formula & symmetry & system & functional & remark & result \\
\hline
amorphous multicomponent oxide with In, Ga and Zn cations in a mole ratio of 1:3:6 & - & Zn atom (bonded to 5 O at 1.97 to 2.43 Å), no defects, quench #4 & r²SCAN & such values missed their lab check; a learned potential made the glass & nuclear quadrupole coupling constant C_Q of ⁶⁷Zn 19.0 MHz; asymmetry parameter of the nuclear quadrupole interaction 0.53 \\
a shorted capacitor of wurtzite ZnO (0001) between Al(111) electrodes & - & 8 cation planes thick, fcc Al strained to fit the film, single domain & r2SCAN+rVV10 & not checked against measurements; an electrode reconstructed; an interface reacted & perpendicular strain ε_⊥ at the centre of the film, measured from bulk with the same in-plane lattice 0.0 % \\
Hf-substituted wurtzite Al0.67Sc0.33N (cation-site fraction 6.25%) with compensating cation vacancies (cation-site fraction 2.08%) & - & zero stress, single Al28Sc16Hf3N48 SQS, monodomain state & GGA-PBEsol & the same calculation in r2SCAN+rVV10 missed its lab check & piezoelectric charge coefficient (d33) 40.4 pm/V; piezoelectric charge coefficient (d31) -14.0 pm/V; piezoelectric charge coefficient (d15) -2.0 pm/V; effective thin-film piezoelectric constant d33,f, clamped in plane, along c 18.08 pm/V \\
palladium silicide & No. 189 & Si-rich by 0.2 at.% & r2SCAN + transition-state theory with r2SCAN vibrations & this method missed its lab check on diffusion in compounds; a lower path may exist; the crystal distorts easily, so it may depend on the cell & local Arrhenius slope −k_B ∂ln D/∂(1/T) at 300 °C for net-transport, non-tracer D of whole formula units within the basal plane 2.26 eV; ΔV* of the net-transport diffusivity of whole formula units (not tracer), in the basal plane 1.09 atomic volumes \\
N_O defect in amorphous InGaZnO4 with a low mass density of 4.75 g cm⁻³ & - & O site, first coordination shell in the undefected structure: 2 Ga (1.86, 1.89 Å) + 1 In (2.23 Å) & HISS & a learned potential made the glass; not checked against measurements, and a related check on crystals missed; a single hole may be bound too weakly; one site in one model; includes a lasting rearrangement of the glass & charge-state transition level (+/0) under the CBM 1.18 eV; charge-state transition level (+/0) referenced to the VBM 2.42 eV \\
gas-phase dissociative electron attachment e⁻ + GeH2(SMe2) → GeH(SMe2) + H⁻ & - & - & ωB97M-V//ωB97X-D3(BJ) & not checked against measurements & thermodynamic threshold energy at 0 K 2.22 eV \\
gas-phase reaction Si(CH3)3(OCH3) + Si(OH)(NH2)3 → Si(CH3)3(OSi(NH2)3) + CH3OH & - & second reactant: a molecular model of a silanol on nitride; surface modeled: silicon nitride & transition-state theory with Eckart tunneling on PW6B95-D3(BJ)//ωB97X-D3(BJ) & not checked against measurements & log10 rate constant (cm3 molecule-1 s-1, 100 °C, high-P limit) -31.9; log10 rate constant (cm3 molecule-1 s-1, 200 °C, high-P limit) -28.8; log10 rate constant (cm3 molecule-1 s-1, 300 °C, high-P limit) -26.7; log10 rate constant (cm3 molecule-1 s-1, 400 °C, high-P limit) -25.2 \\
amorphous multicomponent oxide with In, Ga and Zn cations in a mole ratio of 4:2:3 & - & Ga atom (bonded to 4 O at 1.85 to 1.92 Å) (the lower in coupling of 2 such), no defects, quench #2 & r²SCAN & such values missed their lab check; a learned potential made the glass & ⁷¹Ga quadrupolar coupling constant C_Q -20.7 MHz; asymmetry parameter of the nuclear quadrupole interaction 0.28 \\
(OH + H)/Si0.5Ge0.5(100) (one Si–OH and one Ge–H per dimer, alternate sides of the row) & - & etch step (*Ge)(*GeH)(*Si)Si(OH) + H2O(g) → (*Ge)(*GeH)Si(OH)2 + *SiH (H2O breaking the Si-Si back bond), attack on the 2.36 Å bond of Si, initial distances to O, Si, Ge and Ge of 1.66, 2.36, 2.40 and 2.47 Å respectively, 1.22 nm² slab cell & r2SCAN+rVV10 & one random arrangement of the alloy & newly formed Si–O bond distance in the product state 1.65 Å; newly formed Si–H bond distance in the product state 1.49 Å \\
NiCl2(10-14) & - & reaction Ni* + 2 Cl* + 2 HCOOH(g) → Ni vacancy + Ni(HCOO)2(g) + 2 HCl(g) at a top Ni atom (originally bonded to 5 Cl), 1.44 nm² cell & r2SCAN+rVV10 & this method missed its lab check on which materials etch; another spin state is close in energy & total reaction energy per atom removed 3.76 eV \\
wurtzite CoO(0001) with 5.7 bridging OH per nm² (a model of cobalt's native oxide) & - & reaction HfCl4 → HfCl4* (between the inhibitors) at a full inhibitor layer of aniline (bound by aniline + OH* → C6H6N* + H2O; 3.6 per nm²), 1.40 nm² cell, gas at 10 Pa & transition-state theory on r2SCAN+rVV10 & not checked against measurements; a lower path may exist; from a constrained structure, not a true saddle; the top may be a constrained point on the way into the layer; with estimated vibrations & log10 of the net turnover frequency in s⁻¹ at 150 °C, neglecting competing reactions -8.6; log10 of the net turnover frequency in s⁻¹ at 250 °C, neglecting competing reactions -4.4; log10 of the net turnover frequency in s⁻¹ at 350 °C, neglecting competing reactions -1.5 \\
amorphous HfO2 with 6.7 OH per nm² & - & reaction OH* + tBuCOOH → O2CtBu* + H2O (tBuCOOH = pivalic acid), 1.19 nm² cell, gas at 10 Pa & transition-state theory on ωB97M-V//r2SCAN+rVV10 & not checked against measurements; an upper limit; one patch of a glass that a learned potential made; other bonds change too; with estimated vibrations & Arrhenius activation energy for desorption of the gaseous product at 250 °C 1.01 eV; log10 k in s⁻¹ for the product desorption step at 250 °C 6.3 \\